When Ta_Zr in orthorhombic Zr-Ag-Zn-Sn compound ZrAgZnSn in Pmmm (site fraction 1/8) is calculated with HSE06, the electronic density of states near the Fermi level (within about 0.4 eV) is 0.289 states/eV per atom.